First-principles data

At the transition-state theory on r2SCAN+rVV10 (no better than guessing on published processes) level, the initial uptake of tetrakis(dimethylamido)hafnium after the inhibitor (dimethylamino)trimethylsilane (100 Pa; a layer with a one-molecule gap in each cell wherever it stays) on TiN(111), with a full layer of O in the places of the next N, and H on one O in three versus amorphous HfO2 with 6.7 OH per nm² (precursor at 10 Pa) (remark: this method missed its lab check on sticking probabilities; first steps on ideal surfaces, not a film's selectivity; one patch of a glass that a learned potential made; this approach missed its lab check on selectivity; uptake on HfO2 is rough; uptake on oxidised TiN is rough) shows a log10 of the uptake rate on oxidised TiN over that on HfO₂ at 150 °C of 0.0 and a log10 of the uptake rate on oxidised TiN over that on HfO₂ at 250 °C of 0.0.